Calculated properties

Within HISS, SnCoMnTi in F-43m, no. 216 is found to have a VRH Poisson's ratio of 0.218, a v_L (polycrystal) of 6.814 km/s, an isotropic aggregate V_S of 4.090 km/s and a Debye temperature from elastic constants of 568.0 K. SnOs2Ti in Fm-3m, no. 225 was studied in HSEsol, where its VRH Poisson's ratio equals 0.268, its v_L (polycrystal) equals 5.685 km/s, its isotropic aggregate V_S equals 3.198 km/s and its Debye temperature from elastic constants equals 428.9 K. Within PBEsol, BiScBa2O6 in Fm-3m, no. 225 is found to have a VRH Poisson's ratio of 0.240, a v_L (polycrystal) of 5.911 km/s, an isotropic aggregate V_S of 3.457 km/s and a Debye temperature from elastic constants of 467.8 K. Sn6SiS8 in F-43m, no. 216 was studied in rVV10, where its VRH Poisson's ratio equals 0.243, its v_L (polycrystal) equals 2.678 km/s, its isotropic aggregate V_S equals 1.560 km/s and its Debye temperature from elastic constants equals 163.3 K. IrPbNaH6 in F-43m, no. 216 was studied in LC-ωPBE, where its VRH Poisson's ratio equals 0.340, its v_L (polycrystal) equals 3.148 km/s, its isotropic aggregate V_S equals 1.551 km/s and its Debye temperature from elastic constants equals 231.4 K. HfCu4Zn in F-43m was studied in PBEsol, where its VRH Poisson's ratio equals 0.302, its v_L (polycrystal) equals 4.912 km/s, its isotropic aggregate V_S equals 2.616 km/s and its Debye temperature from elastic constants equals 368.2 K. Within HSE06, Au3Ge in Pm-3m, no. 221 is found to have a VRH Poisson's ratio of 0.464, a v_L (polycrystal) of 2.909 km/s, an isotropic aggregate V_S of 0.759 km/s and a Debye temperature from elastic constants of 98.74 K. Within PBEsol, CaAs2 in P21/m, no. 11 is found to have a VRH Poisson's ratio of 0.275, a v_L (polycrystal) of 4.225 km/s, an isotropic aggregate V_S of 2.353 km/s and a Debye temperature from elastic constants of 278.4 K. Within PBEsol, rock-salt LaAs in Fm-3m is found to have a VRH Poisson's ratio of 0.256, a v_L (polycrystal) of 4.512 km/s, an isotropic aggregate V_S of 2.583 km/s and a Debye temperature from elastic constants of 279.7 K. HfNb3CN3 in Pm-3m was studied in PBEsol, where its VRH Poisson's ratio equals 0.274, its v_L (polycrystal) equals 7.480 km/s, its isotropic aggregate V_S equals 4.176 km/s and its Debye temperature from elastic constants equals 625.6 K. PbMnSeTe in P4mm, no. 99 was studied in r2SCAN+rVV10 (remark: not the ground state), where its VRH Poisson's ratio equals 0.310, its v_L (polycrystal) equals 3.220 km/s, its isotropic aggregate V_S equals 1.691 km/s and its Debye temperature from elastic constants equals 184.7 K. Within PBEsol, SnPtNb6 in Pm-3, no. 200 is found to have a VRH Poisson's ratio of 0.344, a v_L (polycrystal) of 5.272 km/s, an isotropic aggregate V_S of 2.567 km/s and a Debye temperature from elastic constants of 330.8 K. Within PET-OMAD-S (machine-learned potential), fluorite-type In2Pt is found to have a VRH Poisson's ratio of 0.376, a v_L (polycrystal) of 3.509 km/s, an isotropic aggregate V_S of 1.565 km/s and a Debye temperature from elastic constants of 188.8 K. Within PBEsol, Hf3MgN4 in Pm-3m, no. 221 is found to have a VRH Poisson's ratio of 0.206, a v_L (polycrystal) of 6.747 km/s, an isotropic aggregate V_S of 4.105 km/s and a Debye temperature from elastic constants of 606.0 K. AuCa2Sb in Fm-3m, no. 225 was studied in PBEsol, where its VRH Poisson's ratio equals 0.252, its v_L (polycrystal) equals 3.743 km/s, its isotropic aggregate V_S equals 2.156 km/s and its Debye temperature from elastic constants equals 242.7 K. InAuScLi in F-43m, no. 216 was studied in PBEsol, where its VRH Poisson's ratio equals 0.259, its v_L (polycrystal) equals 4.366 km/s, its isotropic aggregate V_S equals 2.490 km/s and its Debye temperature from elastic constants equals 317.1 K. Ba2ScSnO6 in Fm-3m was studied in LDA, where its VRH Poisson's ratio equals 0.286, its v_L (polycrystal) equals 6.253 km/s, its isotropic aggregate V_S equals 3.424 km/s and its Debye temperature from elastic constants equals 474.4 K. Within r2SCAN, V2Mo in Fd-3m, no. 227 is found to have a VRH Poisson's ratio of 0.341, a v_L (polycrystal) of 6.587 km/s, an isotropic aggregate V_S of 3.235 km/s and a Debye temperature from elastic constants of 446.7 K. PdMgTe in F-43m, no. 216 was studied in PBEsol, where its VRH Poisson's ratio equals 0.368, its v_L (polycrystal) equals 4.204 km/s, its isotropic aggregate V_S equals 1.922 km/s and its Debye temperature from elastic constants equals 232.9 K. Within HSE12s, CaPdF6 in Fm-3m is found to have a VRH Poisson's ratio of 0.327. Co2MoTa in Cmmm, no. 65 was studied in PBEsol, where its VRH Poisson's ratio equals 0.354, its v_L (polycrystal) equals 5.455 km/s, its isotropic aggregate V_S equals 2.593 km/s and its Debye temperature from elastic constants equals 368.8 K. Within PBEsol, PtLaSb in F-43m, no. 216 is found to have a VRH Poisson's ratio of 0.347, a v_L (polycrystal) of 3.798 km/s, an isotropic aggregate V_S of 1.840 km/s and a Debye temperature from elastic constants of 208.4 K. Within PBEsol, AuCa2As in Fm-3m, no. 225 is found to have a VRH Poisson's ratio of 0.248, a v_L (polycrystal) of 4.035 km/s, an isotropic aggregate V_S of 2.334 km/s and a Debye temperature from elastic constants of 271.9 K. Within PBEsol, AgPt7 in Fm-3m, no. 225 is found to have a VRH Poisson's ratio of 0.361, a v_L (polycrystal) of 4.306 km/s, an isotropic aggregate V_S of 2.007 km/s and a Debye temperature from elastic constants of 272.0 K. Within N12, Y3MgO in Pm-3m, no. 221 is found to have a VRH Poisson's ratio of 0.190, a v_L (polycrystal) of 5.736 km/s, an isotropic aggregate V_S of 3.550 km/s and a Debye temperature from elastic constants of 416.7 K. AlNb3C in Pm-3m, no. 221 was studied in PBEsol, where its VRH Poisson's ratio equals 0.435, its v_L (polycrystal) equals 5.902 km/s, its isotropic aggregate V_S equals 2.005 km/s and its Debye temperature from elastic constants equals 272.6 K. Within PBEsol, BaYPt2 in Amm2 is found to have a VRH Poisson's ratio of 0.297, a v_L (polycrystal) of 2.720 km/s, an isotropic aggregate V_S of 1.461 km/s and a Debye temperature from elastic constants of 166.0 K. Within PET-MAD-S 1.6 (machine-learned potential), BiRbFr2H6 in Fm-3m, no. 225 is found to have a VRH Poisson's ratio of 0.254, a v_L (polycrystal) of 2.483 km/s, an isotropic aggregate V_S of 1.426 km/s and a Debye temperature from elastic constants of 163.0 K. Within r2SCAN, β-strontium bromide is found to have a VRH Poisson's ratio of 0.338, a v_L (polycrystal) of 3.372 km/s, an isotropic aggregate V_S of 1.668 km/s and a Debye temperature from elastic constants of 172.3 K. Within PBEsol, ZnAg3 in Pmmm is found to have a VRH Poisson's ratio of 0.399, a v_L (polycrystal) of 3.857 km/s, an isotropic aggregate V_S of 1.584 km/s and a Debye temperature from elastic constants of 211.8 K. AlInCuZr in Pmmm, no. 47 was studied in PBEsol, where its VRH Poisson's ratio equals 0.252, its v_L (polycrystal) equals 5.349 km/s, its isotropic aggregate V_S equals 3.081 km/s and its Debye temperature from elastic constants equals 393.0 K. Within PBEsol, InCuAuPd in Pmmm, no. 47 is found to have a VRH Poisson's ratio of 0.375, a v_L (polycrystal) of 4.050 km/s, an isotropic aggregate V_S of 1.810 km/s and a Debye temperature from elastic constants of 242.9 K.